First-principles data

Task: estimate the DFT-HSE06 result for orthorhombic Cd2YPt (space group Cmcm, no. 63).
Answer: computed band gap 0.00 eV

Q: What does DFT-HSE06 give for monoclinic Ag5Se2Cl (space group C2/m, no. 12) (+1.6% biaxial strain in the (001) plane)?
A: The computed band gap is 1.51 eV.